Simulation summary

1. Cu$_2$GePbS$_4$ in I$\bar{4}$, -2.4% (001) biaxial strain: PBEsol volume 20.9 Å³/atom
2. CoNiPt$_2$V$_4$ in Pm: LDA (remark: doubtful) formation enthalpy -0.31 eV atom⁻¹
3. HfPtS4 in P2/m: HSE06@PBE calculated band gap 1.42 eV
4. ordered NiAs$_{0.5}$Sb$_{0.5}$ in Cm: PET-OMat-S (machine-learned potential) Voigt–Reuss–Hill shear modulus 39.61 GPa, polycrystalline Young's modulus (Hill) 106.4 GPa
5. Al$_5$Ti$_3$ in Pmmm, +2% uniaxial strain parallel to [100]: EAM (force field) volume 16.8 Å³/atom
6. LiPTeO6 in Imma: r2SCAN calculated density 4.195 g/cm3, average nearest-neighbour interatomic distance 1.793 Å, lattice constant a 6.367 Å, b-axis length 6.963 Å, c-axis lattice parameter 9.339 Å, mean bond length between the P site and its 6 nearest neighbours 1.692 Å
7. ordered Mo$_{0.75}$W$_{0.25}$Se$_2$ in Pmm2, -0.75% (010) biaxial strain: LDA hole eff. mass (directional harmonic avg.) 0.955 m_e
8. ThAu2 in P6/mmm, at 4.5 GPa: r2SCAN (V − V$_0$)/V$_0$ -3.663 %